Calculated properties

Formula; Case; Theory; Remark; Result
body-centered cubic W(110) covered by a thin melt-quenched SiOCH overlayer; 51 atoms/nm² layer, averaged over 2 samples, 114 Å² surface cell; PBEsol + spin-orbit coupling + Boltzmann transport; "the same calculation in r2SCAN missed its lab check; a learned potential made the layer"; "diffusivity of surface scattering, 1 - p (0 if perfectly specular) 0.680; direction-averaged (ρ − ρ_bulk)·d per surface of a thick film 10.72 μΩ cm nm; dρ/d(1/t) per surface in the thick-film limit, J ∥ [001] 12.47 μΩ cm nm; dρ/d(1/t) per surface in the thick-film limit, J ∥ [1-10] 8.98 μΩ cm nm"
fcc Ir(100) with 7.6 nm⁻² of N, randomly deposited and then annealed; mean of 2 realizations, slab cross-section 118 Å²; PBEsol + spin-orbit coupling + Boltzmann transport; the same calculation in r2SCAN missed its lab check; "diffusivity of surface scattering, 1 - p (0 if perfectly specular) 0.863; excess resistivity × film thickness per surface, thick-film limit 6.63 μΩ cm nm"
D019 Al3Y(0001) with one adsorbed O atom per cell; surface unit cell of area 137 Å²; PBEsol + Boltzmann transport; "the same calculation in r2SCAN missed its lab check on pure metals; includes a change of the whole surface's reconstruction"; "diffusivity of surface scattering, 1 - p (0 if perfectly specular) 0.636; excess resistivity × film thickness per surface, thick-film limit 38.77 μΩ cm nm; diffuse scattering cross section per defect 41.8 Å²; surface-defect resistivity increase times thickness, referred to the clean surface, per 1 nm⁻² of defects 25.45 μΩ cm nm"
clean, flat (001) facet of MnP-structured NiSi with Si termination; cleaved so that the top layer lies 0.59 Å above the next layer, (Ni), surface cell of 103 Å²; r2SCAN + Boltzmann transport; "this method missed its lab check on pure metals; the bare face reconstructs in this cell"; "diffusivity of surface scattering, 1 - p (0 if perfectly specular) 0.427; direction-averaged (ρ − ρ_bulk)·d per surface of a thick film 7.55 μΩ cm nm; dρ/d(1/t) per surface in the thick-film limit, J ∥ [010] 8.83 μΩ cm nm; dρ/d(1/t) per surface in the thick-film limit, J ∥ [100] 6.24 μΩ cm nm; drift-momentum loss fraction 1 − p on electron scattering, as calculated before relaxation (specular = 0) 0.180; fully diffuse value of one surface's contribution to (ρ − ρ0)d in a thick film 17.67 μΩ cm nm"
face-centred cubic rhodium (100) surface carrying one silicon adatom per surface cell; surface unit cell of area 116 Å²; r2SCAN + Boltzmann transport; this method missed its lab check; "diffusivity of surface scattering, 1 - p (0 if perfectly specular) 0.522; excess resistivity × film thickness per surface, thick-film limit 3.47 μΩ cm nm; diffuse scattering cross section per defect 13.0 Å²; surface-defect resistivity increase times thickness, referred to the clean surface, per 1 nm⁻² of defects 0.87 μΩ cm nm"
O deposited randomly on bcc W(110) to an areal density of 15.8 atoms nm⁻² and annealed; mean of 2 realizations, slab cross-section 114 Å²; LAK + Boltzmann transport; the same calculation in r2SCAN missed its lab check; "diffusivity of surface scattering, 1 - p (0 if perfectly specular) 0.528; direction-averaged (ρ − ρ_bulk)·d per surface of a thick film 8.61 μΩ cm nm; dρ/d(1/t) per surface in the thick-film limit, J ∥ [001] 11.88 μΩ cm nm; dρ/d(1/t) per surface in the thick-film limit, J ∥ [1-10] 5.33 μΩ cm nm"
Al-terminated CsCl-type NiAl(100) roughened by a compact island of about half a monolayer of its own atoms; 131 Å² surface cell; r2SCAN + Boltzmann transport; this method missed its lab check on pure metals; "diffusivity of surface scattering, 1 - p (0 if perfectly specular) 0.856; excess resistivity × film thickness per surface, thick-film limit 9.73 μΩ cm nm"
Cl/Ru(10-10) (hcp Ru) at 4.3 Cl atoms/nm² after random deposition and annealing; mean of 2 samples, cut with its top layer 0.78 Å above the next, 92 Å² surface cell; r2SCAN + Boltzmann transport; this method missed its lab check; "diffusivity of surface scattering, 1 - p (0 if perfectly specular) 0.721; direction-averaged (ρ − ρ_bulk)·d per surface of a thick film 4.87 μΩ cm nm; dρ/d(1/t) per surface in the thick-film limit, J ∥ [1-210] 6.25 μΩ cm nm; dρ/d(1/t) per surface in the thick-film limit, J ∥ [0001] 3.50 μΩ cm nm"
CsCl-type IrAl(110) roughened by a compact island of about half a monolayer of its own atoms; surface unit cell of area 101 Å²; PBEsol + Boltzmann transport; "the same calculation in r2SCAN missed its lab check on pure metals; a wider cell would probably scatter more"; "diffusivity of surface scattering, 1 - p (0 if perfectly specular) 0.490; direction-averaged (ρ − ρ_bulk)·d per surface of a thick film 20.01 μΩ cm nm; dρ/d(1/t) per surface in the thick-film limit, J ∥ [001] 19.37 μΩ cm nm; dρ/d(1/t) per surface in the thick-film limit, J ∥ [1-10] 20.58 μΩ cm nm"
C54 TiSi2(001) with 8.3 H atoms per nm², deposited at random and annealed; mean of 2 samples, 157 Å² surface cell, with a the shortest axis and c the longest; PBEsol + Boltzmann transport; "the same calculation in r2SCAN missed its lab check on pure metals; the bare face reconstructs in this cell"; "diffusivity of surface scattering, 1 - p (0 if perfectly specular) 0.760; direction-averaged (ρ − ρ_bulk)·d per surface of a thick film 12.54 μΩ cm nm; dρ/d(1/t) per surface in the thick-film limit, J ∥ [100] 13.97 μΩ cm nm; dρ/d(1/t) per surface in the thick-film limit, J ∥ [010] 11.10 μΩ cm nm"
annealed C adlayer on CsCl-type RuAl(110), randomly deposited, areal density 8.0 atoms/nm²; mean of 2 realizations, slab cross-section 101 Å²; LAK + Boltzmann transport; the same calculation in r2SCAN missed its lab check on pure metals; "diffusivity of surface scattering, 1 - p (0 if perfectly specular) 0.626; direction-averaged (ρ − ρ_bulk)·d per surface of a thick film 6.86 μΩ cm nm; dρ/d(1/t) per surface in the thick-film limit, J ∥ [001] 3.06 μΩ cm nm; dρ/d(1/t) per surface in the thick-film limit, J ∥ [1-10] 10.66 μΩ cm nm"
fcc Cu(100) with one adsorbed O atom per cell; 102 Å² surface cell; r2SCAN + Boltzmann transport; this method missed its lab check; "diffusivity of surface scattering, 1 - p (0 if perfectly specular) 0.374; excess resistivity × film thickness per surface, thick-film limit 4.27 μΩ cm nm; diffuse scattering cross section per defect 37.6 Å²; surface-defect resistivity increase times thickness, referred to the clean surface, per 1 nm⁻² of defects 4.29 μΩ cm nm"
single H atom adsorbed on the bcc Mo(211) surface in each periodic cell; surface unit cell of area 146 Å²; LAK + Boltzmann transport; the same calculation in r2SCAN missed its lab check; "diffusivity of surface scattering, 1 - p (0 if perfectly specular) 0.432; direction-averaged (ρ − ρ_bulk)·d per surface of a thick film 5.12 μΩ cm nm; dρ/d(1/t) per surface in the thick-film limit, J ∥ [1-1-1] 4.43 μΩ cm nm; dρ/d(1/t) per surface in the thick-film limit, J ∥ [01-1] 5.82 μΩ cm nm; diffuse scattering cross section per defect 9.9 Å²; surface-defect resistivity increase times thickness, referred to the clean surface, per 1 nm⁻² of defects 1.18 μΩ cm nm"
Ta-capped fcc Ir(111) (thin cap, melt-quenched); 26 atoms/nm² layer, averaged over 2 samples, 102 Å² surface cell; r2SCAN + Boltzmann transport; "this method missed its lab check; a learned potential made the layer; so thin a layer can crystallize, which makes the result depend on the cell"; "diffusivity of surface scattering, 1 - p (0 if perfectly specular) 0.734; excess resistivity × film thickness per surface, thick-film limit 4.31 μΩ cm nm"
Al-terminated C2/m CuAl(001) with one adsorbed C atom per cell; cut with its top layer 0.22 Å above the next (Al) layer, termination variant 1, 146 Å² surface cell, cell with β = 125°; LAK + Boltzmann transport; "the same calculation in r2SCAN missed its lab check on pure metals; the bare face reconstructs in this cell"; "diffusivity of surface scattering, 1 - p (0 if perfectly specular) 0.690; direction-averaged (ρ − ρ_bulk)·d per surface of a thick film 16.23 μΩ cm nm; dρ/d(1/t) per surface in the thick-film limit, J ∥ [010] 12.51 μΩ cm nm; dρ/d(1/t) per surface in the thick-film limit, J ∥ [100] 19.93 μΩ cm nm; diffuse scattering cross section per defect 17.4 Å²; surface-defect resistivity increase times thickness, referred to the clean surface, per 1 nm⁻² of defects 4.08 μΩ cm nm"
annealed O adlayer on CsCl-type RhAl(110), randomly deposited, areal density 15.9 atoms/nm²; mean of 2 realizations, slab cross-section 100 Å²; PBEsol + Boltzmann transport; "the same calculation in r2SCAN missed its lab check on pure metals; a wider cell would probably scatter more"; "diffusivity of surface scattering, 1 - p (0 if perfectly specular) 0.443; direction-averaged (ρ − ρ_bulk)·d per surface of a thick film 12.27 μΩ cm nm; dρ/d(1/t) per surface in the thick-film limit, J ∥ [001] 14.38 μΩ cm nm; dρ/d(1/t) per surface in the thick-film limit, J ∥ [1-10] 10.12 μΩ cm nm"
fluorite-structured PtAl2(110) with one oxygen adatom in each surface cell; surface unit cell of area 148 Å²; LAK + Boltzmann transport; the same calculation in r2SCAN missed its lab check on pure metals; "diffusivity of surface scattering, 1 - p (0 if perfectly specular) 0.524; direction-averaged (ρ − ρ_bulk)·d per surface of a thick film 7.63 μΩ cm nm; dρ/d(1/t) per surface in the thick-film limit, J ∥ [1-10] 7.05 μΩ cm nm; dρ/d(1/t) per surface in the thick-film limit, J ∥ [001] 8.22 μΩ cm nm; diffuse scattering cross section per defect 25.0 Å²; surface-defect resistivity increase times thickness, referred to the clean surface, per 1 nm⁻² of defects 3.64 μΩ cm nm"
Al-terminated L12 Al3Sc(210) with a flat, clean surface; p(1×1) cell; r2SCAN + Boltzmann transport; this method missed its lab check on pure metals; "diffusivity of surface scattering, 1 - p (0 if perfectly specular) 0.638; direction-averaged (ρ − ρ_bulk)·d per surface of a thick film 16.32 μΩ cm nm; dρ/d(1/t) per surface in the thick-film limit, J ∥ [001] 11.89 μΩ cm nm; dρ/d(1/t) per surface in the thick-film limit, J ∥ [1-20] 20.80 μΩ cm nm; drift-momentum loss fraction 1 − p on electron scattering, as calculated before relaxation (specular = 0) 0.640; fully diffuse value of one surface's contribution to (ρ − ρ0)d in a thick film 25.58 μΩ cm nm"
CsCl-structured IrAl(110) with a thin Al2O3 capping layer made by melt-quenching; 49 atoms/nm² layer, averaged over 2 samples, 101 Å² surface cell; PBEsol + spin-orbit coupling + Boltzmann transport; "the same calculation in r2SCAN missed its lab check on pure metals; a learned potential made the layer; a wider cell would probably scatter more"; "diffusivity of surface scattering, 1 - p (0 if perfectly specular) 0.372; direction-averaged (ρ − ρ_bulk)·d per surface of a thick film 16.13 μΩ cm nm; dρ/d(1/t) per surface in the thick-film limit, J ∥ [001] 12.08 μΩ cm nm; dρ/d(1/t) per surface in the thick-film limit, J ∥ [1-10] 20.05 μΩ cm nm"
fcc Ag(111) with one adsorbed Ag atom per cell; surface unit cell of area 117 Å²; PBEsol + Boltzmann transport; the same calculation in r2SCAN missed its lab check; "diffusivity of surface scattering, 1 - p (0 if perfectly specular) 0.296; excess resistivity × film thickness per surface, thick-film limit 4.54 μΩ cm nm; diffuse scattering cross section per defect 20.1 Å²; surface-defect resistivity increase times thickness, referred to the clean surface, per 1 nm⁻² of defects 3.07 μΩ cm nm"
MnP-type PtSi(010) + 1 adsorbed O atom per cell; surface unit cell of area 134 Å²; PBEsol + Boltzmann transport; the same calculation in r2SCAN missed its lab check on pure metals; "diffusivity of surface scattering, 1 - p (0 if perfectly specular) 0.686; direction-averaged (ρ − ρ_bulk)·d per surface of a thick film 20.52 μΩ cm nm; dρ/d(1/t) per surface in the thick-film limit, J ∥ [100] 20.85 μΩ cm nm; dρ/d(1/t) per surface in the thick-film limit, J ∥ [001] 20.22 μΩ cm nm; diffuse scattering cross section per defect 52.5 Å²; surface-defect resistivity increase times thickness, referred to the clean surface, per 1 nm⁻² of defects 15.71 μΩ cm nm"
fcc Al(111) with 3.6 nm⁻² of O, randomly deposited and then annealed; mean of 2 realizations, slab cross-section 111 Å²; LAK + Boltzmann transport; "the same calculation in r2SCAN missed its lab check; the samples are probably one ordered structure"; "diffusivity of surface scattering, 1 - p (0 if perfectly specular) 0.881; excess resistivity × film thickness per surface, thick-film limit 8.52 μΩ cm nm"
Pmmn Cu3Al(100) with a flat, clean surface; primitive surface cell, with the a axis shorter than b; LAK + Boltzmann transport; the same calculation in r2SCAN missed its lab check on pure metals; "diffusivity of surface scattering, 1 - p (0 if perfectly specular) 0.107; direction-averaged (ρ − ρ_bulk)·d per surface of a thick film 1.88 μΩ cm nm; dρ/d(1/t) per surface in the thick-film limit, J ∥ [001] 1.48 μΩ cm nm; dρ/d(1/t) per surface in the thick-film limit, J ∥ [010] 2.29 μΩ cm nm; drift-momentum loss fraction 1 − p on electron scattering, as calculated before relaxation (specular = 0) 0.106; fully diffuse value of one surface's contribution to (ρ − ρ0)d in a thick film 17.66 μΩ cm nm"
Si-terminated fluorite NiSi2(111) with one adsorbed H atom per cell; cut with its top layer 0.78 Å above the next (Ni) layer, 151 Å² surface cell; LAK + Boltzmann transport; the same calculation in r2SCAN missed its lab check on pure metals; "diffusivity of surface scattering, 1 - p (0 if perfectly specular) 0.525; excess resistivity × film thickness per surface, thick-film limit 16.46 μΩ cm nm; diffuse scattering cross section per defect 2.3 Å²; surface-defect resistivity increase times thickness, referred to the clean surface, per 1 nm⁻² of defects 0.71 μΩ cm nm"